LDA run on Fe2PtMnNi4 (P4/mmm) finished: V/N = 11.0 A^3/atom
HSE12 run on ULi2O3 (C2/m, monoclinic) finished: max. atomic spin moment m_s = 1.619 μB
MACE-MPA-0 (machine-learned potential) run on Al4Cu5 (I4/mmm, tetragonal), -2% uniaxial strain along [100] finished: E(ε) − E(0) = 2.101 meV atom⁻¹, uniaxial stress (tension positive) = -2.650 GPa
PET-OMat-S+D3(BJ) (machine-learned potential) run on C6H8O2 (C2/c, monoclinic), at 8 GPa finished: wavenumber of the lowest-lying optical phonon at the Brillouin zone centre (negative if imaginary) = 64.32 cm^-1